Computed values

## *CH$_{2}$COH → *CHCOH + *H over Rh(111)
RPBE//rev-vdW-DF2 results
forward barrier E$_{a}$,fwd, referenced to the adsorbed reactant: 0.32 eV

## *BH$_{2}$Cl → *BH$_{2}$ + *Cl over Mo(111)
r2SCAN+rVV10//rev-vdW-DF2 results
remark: the same calculation in rev-vdW-DF2 missed its lab check
forward barrier E$_{a}$,fwd, referenced to the adsorbed reactant: 0.02 eV
TS energy vs. gas-phase reactant: -2.79 eV

## dissociation step Ti(CH$_{3}$)$_{2}$(a) → Ti(CH$_{3}$)(a) + CH$_{3}$(a) on the Si-terminated C49-TiSi$_{2}$(021) slab (bulk cell with a < c < b)
optB88-vdW//rev-vdW-DF2 results
remark: the same calculation in rev-vdW-DF2 missed its lab check; a bond is so stretched that an adsorbate may be little more than its pieces; the path may not begin at the reactant's pose; DFT didn't follow the whole path
forward barrier E$_{a}$,fwd, referenced to the adsorbed reactant: 0.15 eV

## AlH(acac)(a) → AlH(a) + acac(a) on iridium(111), acac: acetylacetonate
r2SCAN+rVV10//rev-vdW-DF2 results
remark: the same calculation in rev-vdW-DF2 missed its lab check; the barrier may be far too high, as the path may not begin at the reactant's lowest pose; DFT didn't follow the whole path
forward barrier E$_{a}$,fwd, referenced to the adsorbed reactant: 2.05 eV

## surface reaction cyclo[CH(SiCl)CHCHCHCH](ads) → cyclo[CH(Si)CHCHCHCH](ads) + Cl(ads) on tetragonal MoSi$_{2}$(112) (Si termination)
rev-vdW-DF2 results
remark: this method missed its lab check; the surface itself rearranges
forward barrier E$_{a}$,fwd, referenced to the adsorbed reactant: 0.54 eV

## the reaction HCHO* → CH2* + O* on W(110)
optB88-vdW//rev-vdW-DF2 results
remark: the same calculation in rev-vdW-DF2 missed its lab check
forward barrier E$_{a}$,fwd, referenced to the adsorbed reactant: 0.29 eV
TS energy vs. gas-phase reactant: -2.09 eV

## reaction Ru(Me-amd)2* → Ru(CH3NC(CH3)NCH2)(Me-amd)* + H* on Ru(10-11), Me-amd: N,N'-dimethylacetamidinate
rev-vdW-DF2 results
remark: this method missed its lab check
forward barrier E$_{a}$,fwd, referenced to the adsorbed reactant: 0.68 eV

## the reaction Al(MeCp)(CH3)2* → Al(MeCp)(CH3)* + CH3* on Al/Sc-terminated Al3Sc(111)
RPBE//rev-vdW-DF2 results
forward barrier E$_{a}$,fwd, referenced to the adsorbed reactant: 0.49 eV
TS energy vs. gas-phase reactant: 0.47 eV

## dissociation of HN(CH$_{3}$)$_{2}$* into N(CH$_{3}$)$_{2}$* and H* on the Si-terminated HfSi(210) surface (lattice parameters b < c < a)
optB88-vdW//rev-vdW-DF2 results
remark: the same calculation in rev-vdW-DF2 missed its lab check
forward barrier E$_{a}$,fwd, referenced to the adsorbed reactant: 1.12 eV
TS energy vs. gas-phase reactant: -0.48 eV

## reaction TaCpN* → TaN* + (Cp)* on N-terminated ε-TaN(10-11)
rev-vdW-DF2 results
remark: this method missed its lab check
forward barrier E$_{a}$,fwd, referenced to the adsorbed reactant: 2.46 eV

## AlH$_{2}$_ads → AlH_ads + H_ads on aluminum-terminated RuAl(100)
rev-vdW-DF2 results
remark: this method missed its lab check
forward barrier E$_{a}$,fwd, referenced to the adsorbed reactant: 0.82 eV

## AlClF_ads → AlF_ads + Cl_ads on aluminum-terminated Al$_{3}$Ta(110)
RPBE//rev-vdW-DF2 results
forward barrier E$_{a}$,fwd, referenced to the adsorbed reactant: 0.81 eV